First-principles data

MoSiC₂ [P6₃mc] | PBE | DOS within ~0.2 eV of EF: 0.435 states/eV per atom